First-principles data

| Formula | System | Theory | Remark | Result |
|---|---|---|---|---|
| a single Al adatom at a B step (with a triangular microfacet) of Os(0001) | - | transition-state theory on RPBE with r2SCAN+rVV10's prefactor | the same calculation in r2SCAN+rVV10 missed its lab check on barriers | rate per path of hopping on the terrace (25 °C) 4.5e+08 s⁻¹; rate per path of hopping on the terrace (100 °C) 2.8e+09 s⁻¹; rate per path of hopping on the terrace (250 °C) 2.3e+10 s⁻¹; rate per path of hopping on the terrace (400 °C) 7.4e+10 s⁻¹ |
| reaction H2* + I* → HI* + H* on Mo(110) precovered with 6.2 I per nm² | 1.12 nm² cell | rev-vdW-DF2 | not checked against measurements | reaction energy (each species adsorbed separately) 1.10 eV |